First-principles data

crystal; space group; system; theory; result
TlInSeS; R3m; temperature: 300, bands: hse06, carriers: electrons, doping: 19; strained cells' stresses (r2SCAN+rVV10); longitudinal elastic constant supplied to AMSET 86 GPa
xenotime yttrium(III) phosphate(100) surface; -; -; r2SCAN meta-GGA; E_surf 0.76 J/m2
rock-salt NaF; Fm-3m; -; r2SCAN meta-GGA; r²SCAN fraction of the positive part of CTE(300 K) compensated by modes with γi < 0 0.00 %
tungsten monoboride(10-10) surface; P-6m2; -; r2SCAN meta-GGA; E_surf 1.27 J/m2
TlCu3In6SnTe13; R3; -; r2SCAN+rVV10; heat of formation -0.33 eV/atom
CsZnInAs2; Pnma; wavelength: 940, thickness: 600, diameter: 5, bias: 1.2, gap: HSE06, bands: hse06; a photodiode's simulation (drift-diffusion, with HSE06's gap and carriers and r2SCAN's spectrum); "photodetector bandwidth 55.49 GHz; QE at 940 nm 84 %; efficiency-bandwidth product 46.48 GHz; photocurrent density at saturation 21074.3 A/cm²"
W3N(11-23) surface; R-3c; -; r2SCAN meta-GGA; E_surf 2.62 J/m2
BeSiO3; Aem2; temperature: 300, grain: 20, mass of: Si, mass: 72.6; Boltzmann equation in the hybrid HSE06, with Si's mass set to 72.6; average lattice thermal conductivity at room temperature for a grain size of 20 nm (BTE, HSE06, atomic mass of one element changed) 8.81 W/(m·K)